DFT results

When Zr2VTiSi4 (Pm) is calculated with MACE-MPA-0 (machine-learned potential), the formation energy per atom is -0.72 eV atom⁻¹.
We ran DFT (PBEsol) on Ra2Be4As3P (Amm2) and found that its formation energy per atom is -0.61 eV atom⁻¹.
We ran SOGGA on HfSn4S6Se4 (P3m1) (remark: doubtful: it includes the strain energy of another functional's geometry) and found that its formation energy per atom is -0.60 eV atom⁻¹.
We ran r2SCAN meta-GGA on Zn2In2O5 (R3m) and found that its formation energy per atom is -1.66 eV atom⁻¹.